First-principles data

At the GGA-PBE level, the (001) surface of FeB-type YNi (Pnma) (11.0 Å film) shows a DOS near EF (about ±0.2 eV) of 0.665 states/eV per atom.

At the GGA-PBE level, the (001) surface of MoGeSi (Cmcm) (4.6 Å film) shows a DOS near EF (about ±0.2 eV) of 0.760 states/eV per atom.